DFT results

At the r2SCAN+rVV10 level, BiI₃₀IrSb₄Sc₄ in P1 shows a density of 5.08 g/cm³, an energy above competing phases of 8 meV/atom and a cohesive energy of 2.80 eV/atom. According to r2SCAN+rVV10, N₇Tl₂Zr₈ in P3̄m1 has a density of 8.63 g/cm³, an energy above competing phases of 57 meV/atom, a cohesive energy of 6.72 eV/atom and a states at Fermi level of 0.41 per eV per atom.